With GGA-PBEsol, we obtain for randomly placed Ga atoms on Ru sites in Ru (P63/mmc) (12.0 per 100 lattice sites) an atomic RMSD from ideal lattice sites of 0.05 Å and a maximum principal strain of any cell against the equal-volume ideal crystal, uncertainty up to 2 percentage points of 0.7 %. With GGA-PBEsol, we obtain for Ga randomly substituted for Al in AlRu (Pm-3m, No. 221) (c = 25.0/100 per lattice site, or 50% relative to Al sites only) an atomic RMSD from ideal lattice sites of 0.02 Å and a maximum principal strain of any cell against the equal-volume ideal crystal, uncertainty up to 2 percentage points of 0.0 %.